At the LAK ΔSCF on r²SCAN geometries level, an O atom (neighbours Ga at 1.82 Å (which has 4 O), Zn at 1.97 Å (3 O), In at 2.09 Å (5 O); 2.41 Å from the defect) at an O vacancy (charge 0; the missing O was bonded to 1 In, 1 Ga and 1 Zn; nearest metals Zn at 1.7 Å, Ga at 1.7 Å, In at 2.5 Å, Ga at 2.6 Å and In at 2.9 Å) in InGaZnO$_4$ (amorphous) (remark: not checked against measurements; a learned potential made the glass; includes a lasting rearrangement of the glass) shows a core-electron binding energy shift ΔCEBE of O 1s from the O mean in the defect-free film of 0.06 eV.
According to HSE06 ΔSCF on r²SCAN geometries, an O atom (neighbours Zn at 1.88 Å (which has 3 O), Zn at 1.94 Å (4 O), In at 2.03 Å (6 O); 3.02 Å from the defect) at an O vacancy (charge 0; the missing O was bonded to 1 In and 3 Zn; nearest metals Zn at 1.5 Å, Zn at 1.6 Å, In at 2.0 Å, Zn at 3.1 Å and Ga at 3.6 Å) in a-InGaZnO (In:Ga:Zn = 2:1:2) (remark: not checked against measurements; a learned potential made the glass) has a core-electron binding energy shift ΔCEBE of O 1s from the O mean in the defect-free film of -0.53 eV.
According to r²SCAN ΔSCF on HSE06 geometries, an O atom (bonded to 3 Al at 1.83 to 1.90 Å; 2.6 Å from the defect's centre; 4.1 Å into the amorphous Al2O3 from the interface) at an O vacancy (charge 0; 5.8 Å into the amorphous Al2O3 from the interface) in a stack of Al2O3 on cation-terminated In0.5Ga0.5As(001) (remark: atoms' shifts narrowly missed their lab check; one small model of the interface; the alloy is an ordered stand-in) has a core-level shift (CLS) of O 1s from its mean binding energy inside the pristine (defect-free) amorphous Al$_2$O$_3$ of -0.29 eV.
At the r²SCAN ΔSCF level, an O atom (of a hydroxyl; neighbours Zn at 2.01 Å (which has 4 O), Zn at 2.12 Å (4 O), In at 2.14 Å (5 O); H at 1.011 Å; 1.01 Å from the defect) at interstitial H (charge +1; as a hydroxyl; nearest metals Zn at 2.3 Å, Zn at 2.4 Å, Zn at 2.4 Å, In at 2.5 Å and Zn at 2.6 Å) in a-InGaZnO (In:Ga:Zn = 1:1:4) (remark: a learned potential made the glass; includes a lasting rearrangement of the glass; without the cell's charged background, about 0.2 eV higher per unit of positive charge) shows a core-electron binding energy shift ΔCEBE of O 1s from the O mean in the defect-free film of 1.45 eV.